dibismuth triselenide (space group Pnma, no. 62), at p = 1.5 GPa by LDA -> longest Bi bond length in the first coordination shell 3.265 angstrom, volume change -3.149 %
NaBiO2 (space group C2/c, no. 15), +1.5% uniaxial deformation along [001] by PBE -> longest Bi bond length in the first coordination shell 2.408 angstrom, average lateral strain -0.479 %
LiBiV2O7 (space group C2, no. 5), +1.6% uniaxial deformation along [001] by PBEsol -> longest Bi bond length in the first coordination shell 2.458 angstrom, average lateral strain -0.559 %
AgInBi (space group Imm2), +2% uniaxial strain along [010] by r2SCAN -> longest Bi bond length in the first coordination shell 3.544 angstrom, average lateral strain -0.746 %
Ni3Sn2Bi2 (space group Cm, no. 8), at p = 6 GPa by PBEsol -> longest Bi bond length in the first coordination shell 2.751 angstrom, volume change -5.087 %
Ni3Bi4 (space group C2/m), +1% biaxial strain in the (001) plane by PBE -> longest Bi bond length in the first coordination shell 2.832 angstrom, εzz (z normal to the (001) plane) -1.179 %
In2PtBi2 (space group C2/c), +1.2% biaxial strain in the (001) plane by PBE -> longest Bi bond length in the first coordination shell 2.953 angstrom, εzz (z normal to the (001) plane) -1.118 %
Pb2BiTaO6 (space group Pmm2, no. 25), at p = 1.5 GPa by rev-vdW-DF2 -> longest Bi bond length in the first coordination shell 2.347 angstrom, volume change -2.602 %
BiCoO2S (space group Pmm2, no. 25), at p = 4.5 GPa by rev-vdW-DF2 -> longest Bi bond length in the first coordination shell 2.794 angstrom, volume change -6.957 %
AgBiPCl (space group Pmn2_1, no. 31), -1.5% uniaxial deformation along [100] by PBE+D3(BJ) -> longest Bi bond length in the first coordination shell 3.197 angstrom, average lateral strain 0.529 %
KBiHf2O6 (space group Amm2, no. 38) by PBE -> longest Bi bond length in the first coordination shell 2.455 angstrom
LiBiSeTe (space group Pmn21), +1% uniaxial strain along [001] by PBEsol -> longest Bi bond length in the first coordination shell 3.514 angstrom, average lateral strain -0.185 %
Zn3Bi2S2Cl8 (space group C2/m, no. 12), (001)-plane biaxial strain: -1.5% by PBE+D3(BJ) -> longest Bi bond length in the first coordination shell 3.064 angstrom, εzz (z normal to the (001) plane) 1.362 %
Bi2Sb2As3Br3 (space group Cm, no. 8), -2.4% uniaxial deformation along [010] by PBE+D3(BJ) -> longest Bi bond length in the first coordination shell 2.987 angstrom, average lateral strain 0.958 %
elemental bismuth-IV by PBE -> longest Bi bond length in the first coordination shell 3.796 angstrom
demicheleite-(Br) (bismuth thiobromide), +0.75% uniaxial deformation along [010] by PBE+D3(BJ) -> longest Bi bond length in the first coordination shell 3.046 angstrom, average lateral strain -0.283 %